Simulation summary

NF3/m-HfO2(-111), hydroxylated (terminal OH: 2.3 nm⁻², bridging OH: 2.3 nm⁻², H2O: 2.3 nm⁻²), coverage 0.76 per nm², reacted: split into NOF (with O from the surface, unbound) and 2 × F (on Hf), 2 F-N bonds opened
functional: rev-vdW-DF2//r2SCAN+rVV10
remark: not checked against measurements; other products may be lower
reactive adsorption energy from the gas (negative if exothermic): -4.70 eV

elementary step CH2C(C)CH* + * → CH2CC* + CH* on Ru(0001)
functional: harmonic transition-state theory on optB88-vdW//rev-vdW-DF2
remark: the same calculation in rev-vdW-DF2 missed its lab check on barriers
log₁₀ of the forward rate constant kf (s⁻¹) at 200 °C: 5.9
log₁₀ of the forward rate constant kf (s⁻¹) at 300 °C: 7.2
log₁₀ of the forward rate constant kf (s⁻¹) at 400 °C: 8.2
common logarithm of the rate constant of the back reaction in s⁻¹ per site, at 300 °C and unit coverages: 1.6

(1,3-cyclohexadiene)(methylcyclopentadienyl)iridium adsorbed on bare Ir(111), associative (non-dissociative) adsorption at 0.98 nm⁻²
functional: r2SCAN+rVV10
remark: this method missed its lab check; partly dissociated, with a bond stretched by over 18%
adsorption energy, negative when adsorption is favourable: -2.61 eV

polar orthorhombic (Pca21) Hf0.5Zr0.5O2 with S on 3.12% of the anion sites, σ = 0, one Hf16Zr16O62S2 SQS supercell, coherent polarization reversal with polar/spacer layer exchange
functional: r2SCAN+rVV10
remark: not checked against measurements
activation barrier for ferroelectric switching: 89.9 meV per formula unit
energy of the polarization-reversed state with respect to the starting state, for a fixed dopant arrangement: 41.7 meV per formula unit
Psp (half the switching charge along c): 55.2 μC/cm²

ordered Hf0.5Zr0.5O2 [P-1], Y_Hf center, ordered alloy
functional: r2SCAN with HSE06 band edges + a polaron self-interaction correction
remark: a charge may not be stable; less sure for a partly filled d or f shell; the host's gap may be too narrow; the carriers probably lie mostly on the host's atoms; this method missed its lab check
(1+/0) CTL above the VBM: 0.68 eV
(1+/0) CTL below the CBM: 4.70 eV
(0/1−) CTL above the VBM: 0.72 eV
(0/1−) CTL below the CBM: 4.66 eV

V8O [P42/mnm]
functional: optB88-vdW//rev-vdW-DF2
remark: not checked against measurements; open d shells are described poorly without a U
Gibbs free energy of formation at 200 °C from solid V and O2 gas at 1 bar (harmonic approximation): -0.452 eV per atom
Gibbs free energy of formation at 300 °C from solid V and O2 gas at 1 bar (harmonic approximation): -0.435 eV per atom
Gibbs free energy of formation at 400 °C from solid V and O2 gas at 1 bar (harmonic approximation): -0.418 eV per atom

electron-induced heterolytic cleavage RuO(OH)2 → Ru(OH)2⁺ + O⁻ in the gas phase
functional: PBE0-D3(BJ)//ωB97X-D3(BJ)
remark: not checked against measurements; a ground state's spin is unsure
thermochemical reaction threshold ΔE(0 K): 11.82 eV

low-density amorphous InGaZnO4 (5.24 g/cm³), O atom (bonded to 1 In, 2 Ga and 1 Zn; 3.29 Å from the defect) at interstitial H (charge +1; as a hydroxyl; nearest metals In at 2.6 Å, Zn at 2.6 Å, Ga at 2.7 Å, In at 2.8 Å and Zn at 2.8 Å)
functional: LAK on r2SCAN geometries
remark: such values missed their lab check; a learned potential made the glass
¹⁷O NMR quadrupolar coupling parameter C_Q: 4.48 MHz

amorphous In-Ga-Zn oxide (In:Ga:Zn = 5:1:3), Ga atom (bonded to 4 O at 1.84 to 1.90 Å), defect-free, quenched sample 4
functional: r2SCAN with semicore states
remark: such values missed their lab check; a learned potential made the glass
⁷¹Ga quadrupolar coupling constant C_Q: -9.3 MHz

reaction ZrO(OH)(g) + e⁻ → ZrO⁺(g) + OH⁻(g) + e⁻
functional: CCSD(T)//ωB97X-D3(BJ)
remark: not checked against measurements
thermochemical reaction threshold ΔE(0 K): 10.22 eV

Br-transfer step from adsorbed MoBr2 to the Mo(111) surface, MoBr2* → MoBr* + Br*
functional: optB88-vdW//rev-vdW-DF2
remark: this method puts whole depositions too far uphill
reaction energy with each species adsorbed separately: -0.14 eV

the aqueous conversion of [TiO(C2H3O2)(OH)3(H2O)]²⁻ (distorted octahedral, singlet, ligand bound by 1 carboxyl O) to [Ti(C2H3O2)(OH)5]²⁻ (octahedral, singlet, ligand bound by 1 carboxyl O), balanced by liquid water; ligand, in any protonation state: acetate
functional: r2SCAN-D4/SMD//B3LYP-D4 with no outer waters
remark: not checked against measurements
change in standard Gibbs free energy at 25 °C: 2.9 kJ mol⁻¹